Simulation summary

With r2SCAN, we obtain for Ca substituting for La in SrLaAuIn (space group F-43m) (1 in 8) a lattice constant a of 7.784 Å, a mean distance from the doped site to its 8 nearest neighbours of 3.413 Å and a change in volume per atom of -0.359 %.

With LDA, we obtain for the (001) facet of yttrium scandium nitride (YScN<sub>2</sub>) (space group I4<sub>1</sub>/amd) (film 7.0 angstroms in thickness) a calculated band gap of 0.2 eV.

With HSEsol, we obtain for an isolated sheet of MgBrAt (space group C2/m) (1-layer-thick film) a calculated smallest direct gap of 3.898 eV and a hole mass (harmonic mean over directions) of 0.405 m_e.

With r2SCAN, we obtain for In at the Mg position (In<sub>Mg</sub>) (site 1 of 3) in magnesium telluride (space group R3m) (1/21 substitution) a net spin moment of the cell of 1 μB and a largest spin moment on one atom of 0.251 μB.

Calculations on V<sub>4</sub>SeS<sub>3</sub> (space group Pm) with PBEsol yield a reflectance at 589 nm of 54.57 %, a refractive index at 589 nm of 3.255, a refractive index at 193 nm of 2.311 and an extinction coefficient at 193 nm of 2.245.

With LDA, we obtain for AgBS<sub>2</sub> (001) (space group C2/c) (film 11.6 angstroms in thickness) an electron affinity of 4.3 eV.

Calculations on Cu substituting for Pd in CaPdRuGe2 (space group I-4m2) (1 in 5) with PET-OMAD-S (machine-learned potential) yield a substitution energy of 1.1 eV.

With HSE06, we obtain for the (010) facet of lanthanum ruthenium silicide (LaRuSi<sub>2</sub>) (space group P2<sub>1</sub>/m) (film 10.2 angstroms in thickness) a density of states within about 0.2 eV of the Fermi level of 0.268 states/eV per atom.